Simulation summary

crystal & space group & case & functional & remark & result \\
\hline
Rh & Fm-3m & Nb on Rh's site at the intrinsic stacking fault on (111) & RPBE on r2SCAN geometries & not checked against measurements & E_seg at the site nearest the fault plane, negative for binding -0.165 eV \\
Ru (elemental ruthenium) & Fm-3m, cubic & molybdenum on a ruthenium site at a coherent twin boundary (CTB) on (111) & PBEsol on r2SCAN geometries & not checked against measurements; the reference site may not be converged & E_seg at the site nearest the fault plane, negative for binding -0.060 eV \\
Cu & Fm-3m & interstitial O at the extrinsic stacking fault on (111) & RPBE on r2SCAN geometries & not checked against measurements & E_seg at the most favorable fault site, negative for attraction to the fault -0.137 eV \\
TiN (titanium(III) nitride) & Fm-3m, cubic & Ti-site V at the energy barrier top for 1/2[1-10] shear on (110) & PBEsol on r2SCAN geometries & not checked against measurements; this method finds another magnetic state & E_seg at the site nearest the fault plane, negative for binding -0.279 eV \\